First-principles data

restructured bare (001) surface of monoclinic HfO2 following uptake of 2.8 HF per nm², 1.05 nm² cell by r²SCAN+rVV10 (remark: a rebuilt layer, which a real surface needn't reach) => mean net atomic charge (Bader) before modification, surface Hf that gains 1 added F neighbors 2.65 e, Q_Bader (mean, after modification) of surface Hf bonded to 1 added F 2.74 e, pre-modification average Hf–O back-bond distance (bonds that remain unbroken) at surface Hf sites that bind 1 added F 2.099 angstrom, mean interatomic distance along intact Hf–O back bonds in the modified surface, for surface Hf binding 1 added F 2.151 angstrom